Simulation summary

| Crystal | Space group | System | Functional | Substitution energy [eV] |
|---|---|---|---|---|
| beta-Ge3N4 | P6_3/m, no. 176 | Al_Ge, 1 in 12 | PET-OMat-S (machine-learned potential) | -1.60 |